Q: What does ωB97M-V/SMD//B3LYP-D4 with 12 explicit outer waters give for [Ru(H₂O)₆]³⁺(aq) + C₂H₄NO₂⁻(aq) ⇌ [Ru(C₂H₄NO₂)(H₂O)₄]²⁺(aq) + 2 H₂O (ligand, in any protonation state: acetohydroxamate) (remark: this method missed its lab check; the method's mean absolute error on like measurements is 1.8 log units)?
A: The common logarithm of the equilibrium binding constant at 25 °C is 13.6 and the ΔG° of reaction at 25 °C is -77.7 kJ/mol.

Q: What does ωB97M-V/SMD//B3LYP-D4 with 12 explicit outer waters give for the displacement of 2 H₂O from [Sn(H₂O)₅]²⁺ by Cl⁻ to yield [SnCl(H₂O)₃]⁺ in water (remark: this method missed its lab check; the method's mean absolute error on like measurements is 1.8 log units)?
A: The common logarithm of the equilibrium binding constant at 25 °C is -1.9 and the ΔG° of reaction at 25 °C is 10.8 kJ/mol.